Task: estimate the transition-state theory on HSE06-D3(BJ)//r2SCAN+rVV10 result for MoO2Cl2 adsorbed on a full inhibitor layer of aniline (bound by aniline → C6H6N* + H*; 1.7 per nm²), less one molecule per cell, on bare noncrystalline HfO₂ (A = 1.19 nm² per cell) (remark: not checked against measurements; one patch of a glass that a learned potential made; the reference layer relaxed to a lower form; with estimated vibrations).
Answer: E_a(molecular desorption, 400 °C) in the Arrhenius rate law 2.48 eV, log10[k_des,mol (s⁻¹)] at 250 °C -6.8, log10[k_des,mol (s⁻¹)] at 400 °C -1.5 and log10[k_des,mol (s⁻¹)] at 550 °C 1.9